First-principles data

An O atom (bonded to 1 In and 3 Zn at 1.94 to 2.07 Å) in amorphous indium zinc oxide with an atomic In:Zn ratio of 1:2 (pristine, quenched model 6) was studied in r2SCAN with semicore states (remark: such values missed their lab check; a learned potential made the glass), where its ¹⁷O quadrupole coupling constant (C_Q) equals -2.66 MHz.
A Cl atom (bonded to Al; accepting an H bond from N, accepting 2 H bonds from O) of intact adsorbed AlMe2Cl on β-Si₃N₄(0001) slab terminated by 6.0 OH and 6.0 NH per square nanometer of surface (adsorbed at a surface density of 0.67 × 10¹⁴ per cm²) was studied in HSE06 ΔSCF on r2SCAN+rVV10 geometries (remark: its lab check passed, but had no case like this; the surface is metastable, as it has a lower form; a bond of the surface opens), where its E_B(Cl 2p3/2) (adsorbate-free surface E_vac = 0, calibrated to one experimental line) equals 203.77 eV.
Within RPBE//rev-vdW-DF2, the reaction Ni(iPr-dad)2* → Ni(CH3CH(CH3)NCHCHNC(CH3)CH3)(iPr-dad)* + H* on Ni/Si-terminated NiSi(111) precovered with 1.3 N(CH3)2 per nm² (1.54 nm² cell, iPr-dad: 1,4-diisopropyl-1,4-diazabutadiene) is found to have an E_TS(covered) − E_TS(clean), both relative to the gas phase of 0.89 eV.
Within r2SCAN on HSE06 geometries, an Ir(Zr) center in baddeleyite (ZrO₂) (charge +2, spin 3/2, about C1 symmetry, nucleus: O with 1 Ir at 1.87 Å and 2 Zr at 2.34 to 2.40 Å, 1.87 Å from the atom with the most spin) (remark: in a test radical the isotropic part was over 25% off the all-electron value) is found to have an a_iso(¹⁷O) of -15.9 MHz and a uniaxial hyperfine constant b of the oxygen-17 nucleus (A∥ = a + 2b) of 10.3 MHz.